H2* dissociation to 2 H* on the Ru(10-15) surface covered with 2.4 EtCp per nm², surface cell area 1.69 nm²; harmonic transition-state theory on rev-vdW-DF2 (remark: this method missed its lab check on clean surfaces' barriers); lg(k_rev/s⁻¹) at 300 °C, site-normalised, unit coverages 6.7; log10(reaction probability per collision from the gas) at 300 °C, site blocking by the layer ignored -0.1
hydroxylated anatase TiO2(001), with 4.7 terminal OH per nm², C atom (in C6H18N3Ti; bonded to 3 H and N; one of 6 alike) of the adsorbed product of the step O-H* + Ti(NMe2)4 → O-Ti(NMe2)3* + HNMe2, coverage 0.78 per nm²; r2SCAN ΔSCF on r2SCAN+rVV10 geometries (remark: not checked against measurements; the real surface's full reconstruction is left out; the product may have lower forms); C 1s core-level shift with respect to C bound to 3 H and N in gaseous Ti(NMe2)4 -0.24 eV; initial-state part of the C 1s shift (relative to C bonded to 3 H and N in gaseous Ti(NMe2)4) 0.71 eV; final-state (screening) part of the C 1s shift (relative to C bonded to 3 H and N in gaseous Ti(NMe2)4) -0.95 eV
gas-phase reaction AlH2(EtCp) → AlH2(cyclo[C(CH2)CHCHCHCH]) + CH3; r2SCAN+rVV10//PBE0-D3(BJ) (remark: not checked against measurements); 298 K enthalpy of reaction 283.9 kJ mol⁻¹
an O vacancy in a stack of amorphous SiO2 between Mo(110) electrodes with 1.8 more O per nm², 1.7 Å from the electrode's outer plane at interface 1, at a site bonded to 2 Mo + 1 Si, 8.9×10¹³ per cm²; LAK (remark: one site in one model; only metastable here; includes a wider rearrangement of the stack; only its sign was checked against measurements); change in electron barrier height, ΔΦ_B,n (positive = higher EWF) 0.15 eV
amorphous In-Ga mixed oxide with a molar In-to-Ga ratio of 1:1, O atom (bonded to 1 In and 2 Ga at 1.83 to 2.07 Å), undefected host, quenched structure no. 2; r2SCAN with semicore states (remark: such values missed their lab check; a learned potential made the glass); oxygen-17 quadrupolar coupling C_Q 5.71 MHz
amorphous In-Ga-Zn oxide (In:Ga:Zn = 2:1:1), O atom (neighbours In at 2.04 Å (which has 4 O), In at 2.15 Å (6 O), In at 2.20 Å (5 O), In at 2.24 Å (6 O); 2.71 Å from the defect) at an O vacancy (charge +1; the missing O was bonded to 3 In and 1 Ga; nearest metals In at 1.9 Å, Ga at 2.2 Å, In at 2.7 Å, In at 3.4 Å and In at 3.6 Å); HSE06 on r2SCAN geometries (remark: not checked against measurements; a learned potential made the glass; this form is never the stable one in HSE06); oxygen-17 isotropic hyperfine coupling (HFC) -63.7 MHz; smallest-magnitude principal value of the ¹⁷O hyperfine tensor -53.6 MHz; ¹⁷O HFC tensor principal value of intermediate magnitude -54.0 MHz; ¹⁷O HFC tensor principal value of greatest magnitude -83.5 MHz
(10-10) face of AlN whose topmost Al atoms each carry one NH2 and whose topmost N atoms each carry one H, band of the Al-N stretch of NH2 bonded to Al and Hf (one mode per cell) at the reacting site after the step N-H* + HfCl4 → N-HfCl3* + HCl, cell area 0.9 nm²; DFT-PBEsol (remark: not checked against measurements; the product may have lower forms; less sure, as it couples to atoms that were held; rough, from few k-points); per-cell infrared absorption intensity summed over x and y in the surface plane 180 km/mol
phosphosilicate glass (PSG) with P:Si = 1:8 (Si32P4O74 model), reaction P=O + NH3 → P(NH2)-OH of one molecule with one P=O bond, at one 1.45 Å bond picked as typical, with the attacked P bonded to 4 O, and the double bond's O to 1 P, at the transition state; r2SCAN+rVV10 (remark: the glass is a bond-switching model); atoms-in-molecules (AIM) charge on the P undergoing attack 3.70 e; Bader charge of the double-bond O -1.40 e; Bader effective charge of the N atom originating from the molecule -1.41 e; Bader charge q(H) of the transferred atom 0.57 e
InGaZnO4 (IGZO) in P2/m, interstitial Ca (Ca_i) diffusion, with its cations ordered, path: the lowest for long-range travel along one line, charge +2; DFT-PBEsol (remark: not checked against measurements); activation barrier for hopping 1.42 eV
gas-phase formation of Mo(HCOO)F5 and HF from MoF6 and HCOOH by protonolysis; PW6B95-D3(BJ)//ωB97X-D3(BJ) (remark: the same calculation in ωB97M-V missed its lab check on transition metals' reaction enthalpies); H(products) − H(reactants) at 298 K 34.8 kJ mol⁻¹
amorphous Si28B24N54C8H10 cell representing SiBCN with 8 at.% H, reaction B-C + HF → B-F + H-C of one molecule with one B-C bond, single representative site, B-C length 1.61 Å, attacked B coordination 2 N + 1 C, leaving C coordination 1 B + 3 Si, angles at C of 102, 110 and 132 deg to the bond; r2SCAN on r2SCAN+rVV10 geometries (remark: barely checked against measurements; the glass is a bond-switching model; this glass's gap and easiest reactions may be those of defects; probably about 0.2 eV too low, to judge by coupled cluster on molecules); transition-state energy relative to the gas-phase molecule and pristine glass 1.44 eV; E_TS − E(lowest state of the molecule beside the bond) 2.02 eV
Langmuir–Hinshelwood step H2* + Br* → HBr* + H* on Si-terminated tetragonal MoSi2(112); rev-vdW-DF2 (remark: this method missed its lab check); transition-state energy relative to the separately adsorbed reactants 1.01 eV
HfF4(100), reaction HfI* + F* + HI(g) → HfI2* + HF(g) at a top Hf atom (originally bonded to 6 F), 1.52 nm² cell; r2SCAN+rVV10 (remark: not checked against measurements; a state may be metastable); reaction energy of ligand uptake 0.46 eV
amorphous Ga2O3, H atom (neighbours Ga at 1.54 Å (which has 4 O); nearest O at 2.45 and 2.71 Å) at an O vacancy holding one H (charge -1; as H on metal; the missing O was bonded to 3 Ga; nearest metals Ga at 1.7 Å, Ga at 1.9 Å, Ga at 2.3 Å, Ga at 3.4 Å and Ga at 3.6 Å); DFT-r2SCAN (remark: such values missed their lab check, which had only other elements; a learned potential made the glass; metals trap two of the electrons, and in HSE06 such forms are almost never as stable as charge +1); ²H NMR quadrupolar coupling parameter C_Q 0.075 MHz; EFG asymmetry parameter η 0.12
atomic carbon overlayer on the tungsten (110) surface, surface cell area 1.14 nm²; optB88-vdW//rev-vdW-DF2 (remark: the surface itself rearranges); adlayer formation energy per adsorbate at 7.0/nm², with gaseous CH4 and H2 as reference states 0.87 eV; adlayer formation energy per adsorbate at 10.5/nm², with gaseous CH4 and H2 as reference states 1.02 eV; adlayer formation energy per adsorbate at 12.3/nm², with gaseous CH4 and H2 as reference states 1.13 eV; adlayer formation energy per adsorbate at 13.2/nm², with gaseous CH4 and H2 as reference states 1.19 eV
near-interface V_O, a-Al2O3 on bixbyite In2O3(001), 2.4 Å into the bixbyite In2O3 from interface 1, total charge +2, reaction: H in the O vacancy + H on a nearby anion → the vacancy + H2; r2SCAN + harmonic transition-state theory (remark: one path at one site in one model; the reactants have a lower arrangement; only H's modes are counted; no tunnelling; not checked against measurements); hydrogen/deuterium rate ratio of the forward reaction at 125 °C 2.8; hydrogen/deuterium rate ratio of the forward reaction at 400 °C 2.1
Au (gold) in Fm-3m, Au-site Bi at the (111) ISF; r2SCAN (VASP) (remark: not checked against measurements); ΔE_seg (site adjacent to the fault plane, nearest position, negative = segregation favored) -0.123 eV
the 180° domain wall on (21-30) in wurtzite BeO, an IDB* with a kink every 2½ cells, whose step moves those kinks; r2SCAN+rVV10 (remark: not checked against measurements; small changes of the gap are unreliable); calculated bandgap energy (of a single domain, on the supercell's k-mesh) 8.54 eV; calculated bandgap energy (with the walls, on the supercell's k-mesh) 8.45 eV; VBM shift relative to a single domain 0.08 eV; CBM shift with respect to the single domain -0.02 eV
[MnCl(H2O)5]+ in water, geometry: octahedral, multiplicity: 6; ωB97M-V/SMD//B3LYP-D4 with no outer waters; intrinsic atomic orbital (IAO) charge of the Mn atom 1.42 e; IAO partial charge on coordinated Cl -0.80 e; average net charge per water ligand from IAO population analysis 0.08 e; net atomic charge of the most positive H from IAO population analysis 0.431 e; spin population ρ_s(Mn) 4.80
O2 adsorbed on Co/Si-terminated CoSi2(110); r2SCAN+rVV10//rev-vdW-DF2 (remark: the same calculation in rev-vdW-DF2 missed its lab check on binding energies); free energy of adsorption with harmonic vibrational contributions at 200 °C and 10 Pa -1.92 eV; free energy of adsorption with harmonic vibrational contributions at 300 °C and 10 Pa -1.68 eV; free energy of adsorption with harmonic vibrational contributions at 400 °C and 10 Pa -1.44 eV
perovskite-type SrSnO3, (001) thin film at a biaxial misfit strain of 0%, Pnma symmetry, a ≤ b in pseudocubic notation, single-domain state at 0 K, mechanically clamped; DFT-PBEsol (remark: not checked against measurements); min. principal dielectric constant (static) 15.8; second-largest principal static dielectric constant 17.5; max. principal static k-value 18.2
amorphous In-Ga mixed oxide with a molar In-to-Ga ratio of 1:5, In atom (neighbours O at 2.09, 2.12, 2.18, 2.23 and 2.28 Å; nearest metal Ga at 3.13 Å; 6.49 Å from the defect) at an O vacancy holding one H (charge 0; as H on metal; the missing O was bonded to 3 Ga; nearest metals Ga at 1.7 Å, Ga at 1.8 Å, Ga at 2.2 Å, Ga at 3.4 Å and Ga at 3.5 Å); HSE06 on r2SCAN geometries (remark: a learned potential made the glass; it may ionize in a larger cell; this form is never the stable one in HSE06); integrated s spin density within the atom's PAW sphere 0.006 electrons; p-projected spin density integrated over the atomic PAW sphere 0.001 electrons; d-orbital spin population in the atom's PAW sphere 0.000 electrons
amorphous In-Ga-Zn oxide (In:Ga:Zn = 3:1:2), O atom (bonded to 3 In and 1 Zn; 3.42 Å from the defect) at an O vacancy (charge +2; the missing O was bonded to 2 In and 1 Ga; nearest metals In at 2.2 Å, In at 2.5 Å, Ga at 3.0 Å, Ga at 3.1 Å and In at 3.3 Å); HSE06 on r2SCAN geometries (remark: such values missed their lab check; a learned potential made the glass; includes a lasting rearrangement of the glass; the sign means little, as η is near 1); oxygen-17 quadrupolar coupling C_Q 1.90 MHz
gas-phase dissociative ionization e⁻ + Hacnac → CH3NHC(CH3)CHCO⁺ + CH3 + 2 e⁻, parent molecule: 4-methylamino-3-penten-2-one; PBE0-D3(BJ)//ωB97X-D3(BJ); thermochemical onset at 0 K 9.13 eV